Calculated properties

orthorhombic C1 Sc1 Ta1 (space group Pmmn) | r2SCAN meta-GGA | C_abs/V of a small sphere in water (400–700 nm) 20 μm²/μm³ | C_abs/V of a small sphere in water (700–1350 nm) 5.7 μm²/μm³
Sc6Ni5Sn (space group Cmmm) | r2SCAN meta-GGA | DOS at the Fermi level (SOC included) 0.69 per eV per atom
tetragonal Cr1 Mn2 Zn1 (space group P4/mmm) | r2SCAN+SOC | MAE per unit volume 0.20 MJ/m³ | magnetocrystalline anisotropy (MCA) 0.024 meV per magnetic atom | magnetic anisotropy field H_K 0.58 T | magnetic hardness parameter κ 0.57 | theoretical limit of the magnetic energy product (BH)_max 153 kJ/m³ | μ₀M_spin 0.88 T
tetragonal Al3 Cr1 (space group I4/mmm) | r2SCAN meta-GGA | lightness (L*) 79 | CIELAB a* 0.00 | CIELAB b* -1 | C* value in CIELAB color space 1
cubic Al1 Ir1 Ru1 Zr1 (space group F4̄3m) | r2SCAN meta-GGA | incompressibility 221 GPa
trigonal Mn2 O9 Sr3 Tc1 (space group P3̄m1) | r2SCAN+U | magnetic polarization J 0.39 T | Fermi-level spin polarization -38 %
tetragonal Au1 Mg2 Pd1 (space group P4/mmm) | r2SCAN meta-GGA | bare plasma frequency ω_pl 7.77 eV | Fermi-surface rms average of v_F 11.4 ×10⁵ m/s | ρ_0 × λ 9.61 ×10⁻¹⁶ Ω m² | min. plasma freq. 7.53 eV | maximum Drude plasma frequency 7.89 eV | product of resistivity and electron mean free path along the most favourable axis 9.37 ×10⁻¹⁶ Ω m²
Sr2Pd4CuSi3 (space group P-4m2) | r2SCAN meta-GGA | formation energy per atom -0.67 eV atom⁻¹